DFT results

When half-Heusler ZrRuTe is calculated with DFT-r2SCAN, the effective mass of electrons is 0.45 mₑ.
When Cs2Al2Se3S (Pm) is calculated with vdW-DF-cx, the effective mass of electrons is 0.33 mₑ.
When CdRhPdZn (F-43m) (on the lattice of MgRhPdZn) is calculated with DFT-HSE06, the min. optical phonon freq. at Γ (imag. as negative) is 175.8 cm⁻¹.
When Cs2CoS2F (P-3m1) (+0.75% strain applied along the [0001] axis) is calculated with DFT-HSE06, the theoretical VBM–CBM gap is 2.22 eV.
When ZnGa4P4S (R3m) (+1% biaxial strain in the (11-20) plane) is calculated with DFT-r2SCAN, the elastic strain energy is 2.323 meV atom⁻¹ and the ⟨σ_∥⟩ (tension positive) is 1.823 GPa.
We ran PET-OMat-S+D3(BJ) (machine-learned potential) on Mo2WSe6 (Cm) (at p = 0.5 GPa) (remark: without LO-TO splitting) and found that its highest-frequency Γ mode without LO–TO splitting is 336 cm⁻¹.
We ran DFT-r2SCAN on TiNiPd2 (F222) and found that its ρ is 9.639 g/cm3, its ⟨d_NN⟩ is 2.668 angstrom, its average bond length from Pd to its 12 closest atoms is 2.690 angstrom and its average bond length from Ni to its 12 closest atoms is 2.690 angstrom.
We ran DFT-r2SCAN on TiMoSi (Fmmm) (with the lattice vectors of ZrMoSi) and found that its ⟨d_NN⟩ is 2.632 angstrom and its average Ti-site bond length (15 nearest neighbors) is 3.038 angstrom.
When Ba2Bi2O2Te3 (C2/m) (on the lattice of Ba2Bi2O2Se3) is calculated with DFT-HSE06, the theoretical VBM–CBM gap is 1.67 eV.
When Ta4CoP (I422) is calculated with PBEsol+DMFT, the largest long-lived d-shell local moment in the paramagnetic state is 0.121 Bohr magnetons, the largest unscreened (instantaneous) d-shell local moment is 1.461 Bohr magnetons and the quasiparticle mass enhancement is 1.085.
When CsSrH2F (P4/mmm) (+2% (001) biaxial strain) is calculated with DFT-r2SCAN (remark: without LO-TO splitting), the highest-frequency Γ mode without LO–TO splitting is 960 cm⁻¹.
We ran SevenNet-0 (machine-learned potential) on AgAl2O3Cl (Cm) and found that its formation energy per atom is -2.13 eV/atom.
We ran DFT-PBEsol on NbW4Mo (P3m1) (remark: doubtful) and found that its density of states within about 0.2 eV of the Fermi energy is 0.388 states/eV per atom.
When CdI2-type palladium ditelluride (ε = +2% along [11-20], all other strain components zero) is calculated with DFT-PBEsol, the min. optical phonon freq. at Γ (imag. as negative) is 75.32 cm⁻¹.
When MgCd4Te2S3 (Cm) is calculated with DFT-r2SCAN (remark: doubtful), the static dielectric constant ε_0 is 9.4.
When Sc2IrCu (Fm-3m) is calculated with DFT-HSE06 (remark: doubtful: it includes the strain energy of another functional's geometry), the formation energy per atom is -0.79 eV/atom.
We ran DFT (LDA) on SnSi3 (P-4m2) (+3% uniaxial strain along [100]) and found that its elastic strain energy is 7.566 meV atom⁻¹ and its uniaxial stress σ (positive in tension) is 3.414 GPa.
When BaBeAsH (P3m1) is calculated with DFT-PBEsol, the effective mass of electrons is 1.30 mₑ.
We ran DFT-HSE06 on In2SnI4 (C2/m) (at 1 GPa) and found that its theoretical direct band gap is 1.260 eV.
When LuYTa2O8 (P2) (with the lattice vectors of LaYTa2O8) is calculated with DD-RSH-CAM+SOC, the theoretical direct band gap is 7.331 eV.
When Co10TiAl (Imm2) is calculated with BLYP (remark: doubtful: it includes the strain energy of another functional's geometry), the formation energy per atom is -0.10 eV/atom.
When ZnHg4Se5 (I-4) is calculated with DFT-PBEsol, the average volume per atom is 27.4 Å³/atom.
We ran r²SCAN+D3(BJ)-ATM on InGa4P5 (Imm2) and found that its effective mass of electrons is 0.33 mₑ.
We ran PET-OMAD-S (machine-learned potential) on IrCuZnAl (I-4m2) and found that its average volume per atom is 13.1 Å³/atom.